Crystal	Space group	Case	Theory	Result	experimental value
G-type La$_2$O$_7$Si$_2$	-	-	r2SCAN, of the electrons alone, at long wavelengths	optical refractive index 1.796; birefringence magnitude 0.007	La2O7Si2 (phase not stated): refractive index = 1.762 (at 589 nm, greatest principal value)
N$_6$Ta$_3$Y	P2$_1$/m, No. 11	hydrogen at an interstitial site (H$_{i}$)	the study of a defect (r2SCAN, against HSE06's band edges)	defect formation enthalpy at mid-gap E$_F$ under the growth conditions most favourable to the defect 0.19 eV	-